DFT results

r²SCAN+rVV10 with HSE06 band edges gives cubic Cs₂PbCl₆(110)/zinc-blende ZnTe(110) a valence band lineup (Cs₂PbCl₆ measured from ZnTe) of -2.33 eV and a conduction band lineup (Cs₂PbCl₆ measured from ZnTe) of -1.94 eV.
r²SCAN+rVV10 with HSE06 band edges predicts that I4mm BaSrTi2O6(110) [perovskite (100)] on Pm-3m PbTiO3(100) has a valence band lineup (BaSrTi₂O₆ measured from PbTiO₃) of -0.673 eV and a conduction band lineup (BaSrTi₂O₆ measured from PbTiO₃) of -0.0753 eV.
r²SCAN+rVV10 with HSE06 band edges gives tetragonal Ga₂AsP(100) [zincblende (110)]/β-BaCu₄S₃(011) a valence band lineup (Ga₂AsP measured from BaCu₄S₃) of 0.271 eV and a conduction band lineup (Ga₂AsP measured from BaCu₄S₃) of 1.16 eV.
r²SCAN+rVV10 with HSE06 band edges predicts that cubic GaP(110)/monoclinic Ga₂Se₃(010) has a valence band lineup (GaP measured from Ga₂Se₃) of 0.576 eV and a conduction band lineup (GaP measured from Ga₂Se₃) of 0.733 eV.
r²SCAN+rVV10 with HSE06 band edges predicts that cubic SiC₂N₄(111)/cubic CdTe(111)A, coincidence cell 4 has a valence band lineup (SiC₂N₄ measured from CdTe) of -1.20 eV and a conduction band lineup (SiC₂N₄ measured from CdTe) of 3.07 eV.
r²SCAN+rVV10 with HSE06 band edges predicts that wurtz-stannite AgCd₂GaS₄(110)/hexagonal WS₂(0001) has a valence band lineup (AgCd₂GaS₄ measured from WS₂) of -0.911 eV and a conduction band lineup (AgCd₂GaS₄ measured from WS₂) of -0.189 eV.
r²SCAN+rVV10 with HSE06 band edges gives tetragonal Zn₃P₂(001)/rhombohedral NaYS₂(101̄4) a valence band lineup (Zn₃P₂ measured from NaYS₂) of 2.57 eV and a conduction band lineup (Zn₃P₂ measured from NaYS₂) of 0.559 eV.
r²SCAN+rVV10 with HSE06 band edges predicts that R-3m KLuS2(0001) on P-3m1 CaMg2N2(0001) has a valence band lineup (KLuS₂ measured from CaMg₂N₂) of 0.512 eV and a conduction band lineup (KLuS₂ measured from CaMg₂N₂) of 0.488 eV.
r²SCAN+rVV10 with HSE06 band edges predicts that tetragonal SnO(001)/orthorhombic K₂PtS₂(011) has a valence band lineup (SnO measured from K₂PtS₂) of 0.104 eV and a conduction band lineup (SnO measured from K₂PtS₂) of -2.06 eV.
r²SCAN+rVV10 with HSE06 band edges gives trigonal Rb₂PtC₂(101̄0)/hexagonal BeO(101̄0) a valence band lineup (Rb₂PtC₂ measured from BeO) of 6.01 eV and a conduction band lineup (Rb₂PtC₂ measured from BeO) of -2.10 eV.
r²SCAN+rVV10 with HSE06 band edges predicts that hexagonal CuScO₂(112̄2)/tetragonal BaTiO₃(110), coincidence cell 2 has a valence band lineup (CuScO₂ measured from BaTiO₃) of 2.39 eV and a conduction band lineup (CuScO₂ measured from BaTiO₃) of 2.76 eV.
r²SCAN+rVV10 with HSE06 band edges gives tetragonal SnF₄(001)/orthorhombic Sc₂Te₃(001) a valence band lineup (SnF₄ measured from Sc₂Te₃) of -5.75 eV and a conduction band lineup (SnF₄ measured from Sc₂Te₃) of -0.534 eV.
r²SCAN+rVV10 with HSE06 band edges gives rhombohedral RbDyO₂(101̄1)/tetragonal Ga₂Te₅(101) (remark: 4f levels left out) a valence band lineup (RbDyO₂ measured from Ga₂Te₅) of -1.78 eV and a conduction band lineup (RbDyO₂ measured from Ga₂Te₅) of 1.77 eV.
r²SCAN+rVV10 with HSE06 band edges gives Fm-3m Mg2Sn(111) on Pm-3m BaZrO3(110) a valence band lineup (Mg₂Sn measured from BaZrO₃) of 4.34 eV and a conduction band lineup (Mg₂Sn measured from BaZrO₃) of -0.298 eV.
r²SCAN+rVV10 with HSE06 band edges gives Immm Na2PtO2(010) on Pm-3m BaSnO3(100) a valence band lineup (Na₂PtO₂ measured from BaSnO₃) of 2.07 eV and a conduction band lineup (Na₂PtO₂ measured from BaSnO₃) of 2.68 eV.
r²SCAN+rVV10 with HSE06 band edges gives R-3m RbSmSe2(10-11) on P63mc ZnO(10-10) (remark: 4f levels left out) a valence band lineup (RbSmSe₂ measured from ZnO) of 1.20 eV and a conduction band lineup (RbSmSe₂ measured from ZnO) of 1.19 eV.
r²SCAN+rVV10 with HSE06 band edges gives Cmcm BaPdS2(110) on P-3m1 CaMg2Sb2(0001) a valence band lineup (BaPdS₂ measured from CaMg₂Sb₂) of -1.05 eV and a conduction band lineup (BaPdS₂ measured from CaMg₂Sb₂) of -1.03 eV.
r²SCAN+rVV10 with HSE06 band edges gives cubic CaO(100)/monoclinic In₂Ge₂O₇(010) a valence band lineup (CaO measured from In₂Ge₂O₇) of 1.34 eV and a conduction band lineup (CaO measured from In₂Ge₂O₇) of 2.78 eV.
r²SCAN+rVV10 with HSE06 band edges gives Pm-3m KMnF3(100) on P4/nmm AcOCl(001) a valence band lineup (KMnF₃ measured from AcOCl) of 0.269 eV and a conduction band lineup (KMnF₃ measured from AcOCl) of -0.345 eV.
r²SCAN+rVV10 with HSE06 band edges predicts that tetragonal BaTiO₃(110)/α-CdP₂(100) has a valence band lineup (BaTiO₃ measured from CdP₂) of -2.46 eV and a conduction band lineup (BaTiO₃ measured from CdP₂) of -1.29 eV.
r²SCAN+rVV10 with HSE06 band edges gives tetragonal ZnF₂(110)/tetragonal HgCdTe₂(100) [zincblende (110)], coincidence cell 3 a valence band lineup (ZnF₂ measured from HgCdTe₂) of -4.33 eV and a conduction band lineup (ZnF₂ measured from HgCdTe₂) of 1.39 eV.
r²SCAN+rVV10 with HSE06 band edges predicts that F-43m SiGe(110) on Pm-3m KZnF3(100), fit 2 has a valence band lineup (SiGe measured from KZnF₃) of 3.53 eV and a conduction band lineup (SiGe measured from KZnF₃) of -1.84 eV.
r²SCAN+rVV10 with HSE06 band edges predicts that tetragonal Bi₂OS₂(001)/tetragonal Sr₂TiO₄(001) has a valence band lineup (Bi₂OS₂ measured from Sr₂TiO₄) of 1.19 eV and a conduction band lineup (Bi₂OS₂ measured from Sr₂TiO₄) of -1.41 eV.
r²SCAN+rVV10 with HSE06 band edges predicts that P63/mmc Zr2N2S(0001) on I41/amd TaBO4(100) has a valence band lineup (Zr₂N₂S measured from TaBO₄) of 2.54 eV and a conduction band lineup (Zr₂N₂S measured from TaBO₄) of -1.32 eV.